{"compound": "CuCo8Hf3", "space_group": "R3m, #160", "system": "u: 6.9, double counting: fixed, bands: pbesol, kelvin: 600", "method": "PBEsol+DMFT at 600 K with U = 6.9 eV and a fixed double counting", "remark": "with mostly assumed scattering", "paramagnetic PF (DMFT, 600 K) [μW/(cm K²)]": 4.8, "electronic contribution to the thermal conductivity of the paramagnetic phase at 600 K (DMFT) [W/m·K]": 15.7}